Formula; Symmetry; Theory; Result
BaSiGe; Amm2; DFT (PBEsol); "theoretical density 5.046 g/cm^3; average nearest-neighbor distance ⟨dNN⟩ 2.803 Å; avg. distance from Si to its 3 NNs 2.488 Å; avg. distance from Ge to its 3 NNs 2.488 Å"
Cs2 I6 U1; Fm-3m, #225; DFT (PBEsol); "theoretical density 5.189 g/cm^3; average nearest-neighbor distance ⟨dNN⟩ 3.235 Å; a 11.74 Å; average I nearest-neighbor distance 2.972 Å"
Sr2CdBi2; Cmc21; HSE06 hybrid DFT; "theoretical density 6.553 g/cm^3; average nearest-neighbor distance ⟨dNN⟩ 3.137 Å; a 4.885 Å; lattice constant b 18.27 Å; cell length c 8.013 Å; avg. distance from Bi to its 2 NNs 3.022 Å"
O6 Sn1 Sr2 Ti1; Fm-3m, #225; DFT (PBEsol); "theoretical density 5.764 g/cm^3; average nearest-neighbor distance ⟨dNN⟩ 2.126 Å; a 7.961 Å; avg. distance from Sr to its 12 NNs 2.815 Å"
Ga2 Hf3 Ru4 Sc3; I4/mmm, #139; r2SCAN meta-GGA; "theoretical density 9.779 g/cm^3; average nearest-neighbor distance ⟨dNN⟩ 2.779 Å; a 4.612 Å; cell length c 19.39 Å; avg. distance from Sc to its 14 NNs 3.002 Å; avg. distance from Hf to its 14 NNs 3.003 Å"
As2 Fe1 Pt1 Zr2; I-42d, #122; HSE06 hybrid DFT; "theoretical density 9.122 g/cm^3; average nearest-neighbor distance ⟨dNN⟩ 2.542 Å; a 6.000 Å; cell length c 11.80 Å; avg. distance from As to its 10 NNs 2.825 Å"
Mg4 O1 Se3; Pm-3m, #221; HSE06 hybrid DFT; "theoretical density 4.043 g/cm^3; average nearest-neighbor distance ⟨dNN⟩ 2.620 Å; a 5.239 Å; avg. distance from O to its 6 NNs 2.620 Å; avg. distance from Se to its 6 NNs 2.620 Å"
Pt2AgAuGa4; Pm; r2SCAN meta-GGA; "theoretical density 12.08 g/cm^3; average nearest-neighbor distance ⟨dNN⟩ 2.535 Å; a 5.859 Å; lattice constant b 3.515 Å; cell length c 6.502 Å; angle β between the conventional lattice vectors a and c 90.15 °"